r²SCAN+rVV10 run on Pd5AlI2 (space group I4/mmm) finished: N(E_F) = 0.33 per eV per atom
r²SCAN run on Cr-Ni-Pt compound CrNi₂Pt (space group P4/mmm) finished: N(E_F) = 0.84 per eV per atom
r²SCAN run on Sr-Au-Sn compound Sr₃Au₃Sn (space group C2/m) finished: N(E_F) = 0.49 per eV per atom
r²SCAN run on PdPt2Cu (space group Imma) finished: N(E_F) = 0.86 per eV per atom
r²SCAN run on Mn-Pd-Al compound MnPd₄Al₅ (space group P4/mmm) finished: N(E_F) = 0.34 per eV per atom
r²SCAN run on La-Cu-Zn compound LaCu₂Zn (space group R-3m) finished: N(E_F) = 0.62 per eV per atom
r²SCAN run on Y₆As₃P₂Se (space group C2/m) finished: N(E_F) = 0.16 per eV per atom
r²SCAN run on scandium hafnium titanium nitride (Sc₂HfTi₃N₆) (space group C2/m) finished: N(E_F) = 0.35 per eV per atom
r²SCAN run on Mg-Zr-Zn compound Mg₂Zr₂Zn (space group I4/mmm) finished: N(E_F) = 0.59 per eV per atom
r²SCAN run on strontium aluminum germanide (Sr₂Al₃Ge) (space group Pmm2) finished: N(E_F) = 0.30 per eV per atom
r²SCAN run on Mg-Sn compound Mg₃Sn₅ (space group Cmmm) finished: N(E_F) = 0.42 per eV per atom
r²SCAN run on yttrium scandium zirconium oxide (Y₂ScZrO) (space group P4/mmm) finished: N(E_F) = 0.97 per eV per atom
r²SCAN run on TiTaMnFe (space group F-43m) finished: N(E_F) = 0.23 per eV per atom
r²SCAN+rVV10 run on CuAs2Se (space group P3m1) finished: N(E_F) = 0.38 per eV per atom
r²SCAN run on W-Fe-Pd compound WFePd₄ (space group P4/mmm) finished: N(E_F) = 0.59 per eV per atom
r²SCAN run on lanthanum nickel rhodium boride (LaNiRh₂B) (space group P4/mmm) finished: N(E_F) = 0.13 per eV per atom
r²SCAN run on HfPt6Sb (space group P4/mmm) finished: N(E_F) = 0.41 per eV per atom
r²SCAN run on Ca2MgZn (space group P4/mmm) finished: N(E_F) = 0.69 per eV per atom
r²SCAN run on La-Zn-Sn compound La₂Zn₂Sn (space group P4/mbm) finished: N(E_F) = 0.51 per eV per atom
r²SCAN+U run on manganese fluoride (Mn₂F₅) (space group C2/c) finished: N(E_F) = 0.097 per eV per atom
r²SCAN run on Dy-Fe-Al compound DyFe₄Al₈ (space group I4/mmm) finished: N(E_F) = 0.47 per eV per atom
r²SCAN run on ThPd6Hg (space group P4/mmm) finished: N(E_F) = 0.39 per eV per atom
r²SCAN run on Ba3Cu2Ge4 (space group C2/m) finished: N(E_F) = 0.65 per eV per atom
r²SCAN run on Ba-Cu-Al compound Ba₃Cu₂Al₇ (space group R-3m) finished: N(E_F) = 0.43 per eV per atom